HISS gives substitutional F at the O site in low-density amorphous InGaZnO4 (ρ = 4.75 g/cm³) (threefold O site in the pristine host, with Ga at 1.80 Å and Zn at 1.91 and 2.10 Å) (remark: a learned potential made the glass; not checked against measurements; one site in one model) an O vacancy filling energy relative to ½F2 (q = 0 empty, q = +1 filled, E_F at the CBM, negative if exothermic) of -3.86 eV and an O vacancy filling energy relative to ½F2 (q = +2 empty, q = +1 filled, E_F at the CBM, negative if exothermic) of -6.59 eV.